{"compound": "a-SiO₂, surface OH number density = 4.1 per nm²", "system": "etch step (*O)3Si(OH) + HF(g) + MeOH(g) → (*O)3SiF + CH3OH(g) + H2O(g) (HF replacing OH, with MeOH as the proton's relay), at one SiO₄ unit with initial-state Si–O distances of 1.59, 1.61, 1.64 and 1.65 Å, lateral cell area 1.45 nm²", "method": "r²SCAN+rVV10", "remark": "this method missed its lab check on barriers; one patch of a glass that a learned potential made; one site of one small amorphous model; the surface is metastable, as it has a lower form", "activation energy from the adsorbed state [eV]": 0.88, "TS energy relative to separated reactants [eV]": -0.66, "activation energy of the reverse reaction, measured from the adsorbed products [eV]": 0.35}